amorphous SiOₓ with x = 1.75 (modelled as Si40O70), one triplet O2 molecule, at one cell's bottleneck, in a ring of 7 Si and 6 O atoms, centred 2.16 Å from the nearest atom of the undisturbed glass, closest contact O to O 2.48 Å
functional: r²SCAN+rVV10
remark: not checked against measurements; the glass is a bond-switching model; the search can miss sites where the gas takes an electron or reacts
permeation energy barrier ΔE_perm (top of the easiest pathway through the glass, with the free gas as zero): 0.79 eV
migration barrier from the lowest-energy site to the highest saddle point on the most favorable path through the glass: 1.14 eV
zero-point energy correction to the permeation barrier: 0.05 eV

amorphous In2O3, one He atom, at one cell's bottleneck, in a ring of 3 In and 3 O atoms, centred 1.82 Å from the nearest atom of the undisturbed glass, closest contact He to O 2.03 Å
functional: rev-vdW-DF2 on r²SCAN+rVV10 geometries
remark: not checked against measurements; a learned potential made the glass
permeation energy barrier ΔE_perm (top of the easiest pathway through the glass, with the free gas as zero): 1.91 eV
migration barrier from the lowest-energy site to the highest saddle point on the most favorable path through the glass: 1.80 eV

hydrogenated silicon-rich silicon nitride (SRN, a-SiN:H, H atomic fraction 13%) represented by Si52N56H16, one He atom
functional: rev-vdW-DF2 on r²SCAN+rVV10 geometries
remark: not checked against measurements; the glass is a bond-switching model
median permeation activation energy E_P (5 cells, maximum along the most favorable pathway through the glass, measured from the free gas): 1.30 eV
5-cell median of the bottleneck energy on the easiest diffusion path through the glass, relative to the most stable site: 1.24 eV

amorphous Al2O3 network, one triplet O2 molecule
functional: rev-vdW-DF2 on r²SCAN+rVV10 geometries
remark: not checked against measurements; a learned potential made the glass; the search can miss sites where the gas takes an electron or reacts; for the intact gas, which may also react with the glass; in some cells the gas reacts beyond the saddle, or the gas is partly an ion, which semilocal DFT favours, or some of the gas's spin passes to the glass, or a lower path may be missing, or what the saddle joins is unconfirmed, or the barrier is only a lower bound for its path, or the top is approximate, as no saddle converged, or the gas only turns or shifts at the saddle
median permeation activation energy E_P (5 cells, maximum along the most favorable pathway through the glass, measured from the free gas): 4.17 eV
5-cell median of the bottleneck energy on the easiest diffusion path through the glass, relative to the most stable site: 3.42 eV

amorphous Sc2O3 network, one Ne atom, at one cell's bottleneck, in a ring of 3 Sc and 3 O atoms, centred 1.8 Å from the nearest atom of the undisturbed glass, closest contact Ne to O 2.15 Å
functional: r²SCAN+rVV10
remark: not checked against measurements; a learned potential made the glass
permeation energy barrier ΔE_perm (top of the easiest pathway through the glass, with the free gas as zero): 2.84 eV
migration barrier from the lowest-energy site to the highest saddle point on the most favorable path through the glass: 1.79 eV
zero-point energy correction to the permeation barrier: 0.05 eV

glassy SiO2 of low density, one CO2 molecule, at the limiting aperture of a single model cell, centered 2.91 Å from the closest atom of the undeformed glass, with a nearest contact of 2.93 Å from diffusant O to network O
functional: rev-vdW-DF2 on r²SCAN+rVV10 geometries
remark: not checked against measurements; the glass is a bond-switching model; one of the path's saddles is unconfirmed, so the barrier may be too low; the top is approximate, as no saddle converged
permeation energy barrier ΔE_perm (top of the easiest pathway through the glass, with the free gas as zero): -0.24 eV
migration barrier from the lowest-energy site to the highest saddle point on the most favorable path through the glass: 0.13 eV

amorphous La2Si2O7, one triplet O2 molecule, at one cell's bottleneck, centred 1.36 Å from the nearest atom of the undisturbed glass, closest contact O to O 2.51 Å
functional: PBE0-D3(BJ) on r²SCAN+rVV10 geometries
remark: not checked against measurements; a learned potential made the glass; bonds of the glass change; the search can miss sites where the gas takes an electron or reacts; a lower path may be missing
permeation energy barrier ΔE_perm (top of the easiest pathway through the glass, with the free gas as zero): 2.87 eV
migration barrier from the lowest-energy site to the highest saddle point on the most favorable path through the glass: 2.79 eV

amorphous CaMgSi2O6 network, one triplet O2 molecule, at one cell's bottleneck, in a ring of 1 Ca, 5 Si and 6 O atoms, centred 1.24 Å from the nearest atom of the undisturbed glass, closest contact O to Ca 2.34 Å
functional: PBE0-D3(BJ) on r²SCAN+rVV10 geometries
remark: not checked against measurements; a learned potential made the glass; bonds of the glass change; the search can miss sites where the gas takes an electron or reacts; a lower path may be missing
permeation energy barrier ΔE_perm (top of the easiest pathway through the glass, with the free gas as zero): 2.65 eV
migration barrier from the lowest-energy site to the highest saddle point on the most favorable path through the glass: 2.16 eV

amorphous GeO2 network, one N2 molecule, at one cell's bottleneck, in a ring of 8 Ge and 8 O atoms, centred 1.38 Å from the nearest atom of the undisturbed glass, closest contact N to O 2.63 Å
functional: PBE0-D3(BJ) on r²SCAN+rVV10 geometries
remark: not checked against measurements; a learned potential made the glass; bonds of the glass change
permeation energy barrier ΔE_perm (top of the easiest pathway through the glass, with the free gas as zero): 1.50 eV
migration barrier from the lowest-energy site to the highest saddle point on the most favorable path through the glass: 1.82 eV

amorphous GeSe2 network, one Xe atom, at the bottleneck of one simulation cell, centered 2.23 Å from the nearest atom of the unperturbed glass, shortest guest–host contact Xe···Se 3.33 Å
functional: r²SCAN on r²SCAN+rVV10 geometries
remark: not checked against measurements; a learned potential made the glass; what the saddle joins is unconfirmed; counted from a lower form of the glass; the top is approximate, as no saddle converged
permeation energy barrier ΔE_perm (top of the easiest pathway through the glass, with the free gas as zero): 2.02 eV
migration barrier from the lowest-energy site to the highest saddle point on the most favorable path through the glass: 1.82 eV